Calculated properties

1. PbC₂O₄ (space group P1̄, no. 2): DFT-LDA CBM effective mass 1.70 m0
2. Ge₅Si (space group Imm2, no. 44), (010) surface plane, 6.1 Å film, hydrogen-capped: DFT (PBE) surface formation energy with respect to the bulk and H₂ molecules 0.346 J/m²
3. InAl₅N₆ (space group R3, no. 146), neutral N vacancy (site 4 of 4), 24-atom cell: DFT (PBEsol) theoretical largest gap near EF 2.282 eV, theoretical E_gap (HOMO-LUMO) 0.000 eV
4. VMoN₂ (space group P6̄m2, no. 187), neutral N self-interstitial, 32-atom cell: PW91 average DOS within approximately ±0.4 eV of the Fermi level 0.478 states/eV per atom
5. WGeSi (space group P4/nmm, no. 129): r2SCAN meta-GGA average DOS within approximately ±0.4 eV of the Fermi level 0.157 states/eV per atom
6. Li₃Bi (space group P6₃/mmc, no. 194), (0001) surface plane, 8.5 Å film: DFT (PBEsol) (remark: doubtful: it includes the strain energy of another functional's geometry) surface energy 0.36 J/m²
7. antifluorite Li₂Se (space group Fm3̄m, no. 225), (111) surface plane, 10.3 Å film: r2SCAN meta-GGA theoretical energy band gap 3.81 eV
8. ordered SnS₀.₅Se₀.₅, ultrathin sheet: DFT (PBEsol) (remark: doubtful) electron affinity χ 3.50 eV
9. Sc₃AlIn₂N₆ (space group Cm, no. 8): DFT (PBEsol) CBM effective mass 0.30 m0
10. ordered Hf₀.₇₅Zr₀.₂₅S₁.₇₅Se₀.₂₅ (space group P1, no. 1), vanadium incorporated on the Hf sublattice (site 2 of 3), 1 in 6: DFT-LDA (remark: doubtful: it includes the strain energy of another functional's geometry) energy of substitution 2.83 eV
11. Pt3Ni4 (space group C2/m): PET-OMat-S (machine-learned potential) lowest optical phonon frequency at Γ (imaginary shown as negative) 88.64 cm^-1
12. KYF₄ (space group R3̄m, no. 166), (112̄0) surface plane, 6.0 Å film: DFT (PBE) ionization potential (IP) 8.21 eV
13. CoRuAl₂ (space group Fm3̄m, no. 225), neutral Al on the Co site, 32-atom cell, from the pure elements: MS2 (remark: doubtful: it includes the strain energy of another functional's geometry) defect formation energy 0.95 eV
14. ordered LiTa₀.₅Nb₀.₅O₃ (space group R3, no. 146): GW (G₀W₀@PBEsol) theoretical energy band gap 5.14 eV
15. CsNbF₆ (space group R3̄, no. 148), (112̄0) surface plane, 12.0 Å film: HSE06@PBE theoretical direct gap Eg,dir 8.108 eV
16. ordered W₀.₅Mo₀.₅S₂ (space group P6̄m2, no. 187), neutral Mo vacancy, 24-atom cell: B3LYP (remark: doubtful: the moment doesn't fit the electron count, so bands are partly filled on this k-mesh) net spin magnetic moment per cell 1.5 μ_B, largest on-site spin moment 0.179 μ_B
17. BiSb3Te6, sheet: PBE+D3 electron affinity χ 4.01 eV
18. Pt₃SSe₂Te₃ (space group P3m1, no. 156): DFT-LDA (remark: doubtful: it includes the strain energy of another functional's geometry) E_form -0.40 eV/atom
19. ordered InAs₀.₅P₀.₅ (space group P3m1, no. 156): r²SCAN+D3(BJ) highest phonon frequency at q = 0 for the cell used in the calculation 327.8 cm^-1
20. ordered AlP₀.₂₅Sb₀.₂₅As₀.₅ (space group Pm, no. 6): DFT (PBEsol) density ρ 3.594 g/cm^3, mean nearest-neighbour distance 2.447 Å, unit-cell edge length a 5.739 Å, b-axis length 4.063 Å, length of lattice vector c 8.135 Å, angle between the a and c axes of the conventional cell 90.03 °
21. BeFeNiSi (space group F-43m), (110) surface, 9.5 Å film: DFT (PBE) (remark: doubtful) average DOS within approximately ±0.2 eV of the Fermi level 0.595 states/eV per atom
22. CaPb₃I₈ (space group P3̄m1, no. 164): DFT (PBE) theoretical direct gap Eg,dir 2.778 eV
23. CsTlClI (space group P4mm, no. 99), neutral Cs vacancy, 32-atom cell, from the pure elements: r2SCAN meta-GGA (remark: doubtful: it includes the strain energy of another functional's geometry) defect formation energy 4.00 eV
24. anatase TiO2 (space group I41/amd), (100) surface, 7.5 Å film: PBE+U (remark: doubtful: it includes the strain energy of another functional's geometry) surface energy 0.58 J/m²; vs experiment: TiO2 (anatase, I41/amd): mean surface energy = 0.7 J/m²